r²SCAN+U gives CaCr(CO₃)₂ (space group P1̄) an effective hole mass at 17 degrees from the direction perpendicular to the a–c plane of 26 m₀.
r²SCAN+U gives CrPaRuO₆ (space group P3̄1c) an effective mass of holes in the a–b plane of 3.3 m₀ and a m*h,∥c of 1.9 m₀.
r²SCAN+rVV10 predicts that CsCeCuS₃ (space group Cmcm) has a m*h,a of 1.2 m₀, a mh* along b of 2.6 m₀ and a m*h,∥c of 3.8 m₀.
r2SCAN predicts that LaGdCu2O2Se2 (space group P4mm) has an effective mass of holes in the a–b plane of 0.64 m₀ and a m*h,∥c of 3.1 m₀.